Computed values

crystal, system, functional, remark, E_vac − E_CBM [eV]
Ga3Se2S, freestanding sheet, PBE+D4, -, 3.99
GeSc2SeTe3, sheet, PBEsol, doubtful, 4.77
In2SeS, "freestanding sheet, uniaxial ΔL/L_0 = +2% along the in-plane direction orthogonal to a shortest lattice vector", PBEsol, -, 4.50
BiAsSe2Te, "freestanding sheet, at the lattice parameters of BiSbSe2Te", PBEsol, -, 5.26
InSe, "sheet, -0.75% biaxial strain in its plane", PBEsol, -, 4.27
Al2SeS, "freestanding sheet, in-plane ε_xx = ε_yy = +1%", HSE06@PBE, doubtful, 3.66
CdH2O2, freestanding sheet, r²SCAN, -, 1.78
KBiCl4, freestanding sheet, HSE06@PBE, -, 4.40
BiSbS3, freestanding sheet, RPBE, doubtful, 5.33
InS, sheet, PW91, -, 4.77
CrPS4, sheet, PBE+U, -, 4.55
molybdenum diselenide (MoSe2), "freestanding sheet, in-plane ε_xx = ε_yy = +1%", HSE06@PBE, -, 3.47
SnSSe, "freestanding sheet, in-plane ε_xx = ε_yy = +3%", PBE, -, 5.19
AgBiCl4, freestanding sheet, PBEsol, -, 4.58
BiSbTe3, "freestanding sheet, in-plane ε_xx = ε_yy = +3%", r2SCAN+D4, doubtful, 4.73
ZrSnS4, freestanding sheet, PBEsol, -, 6.31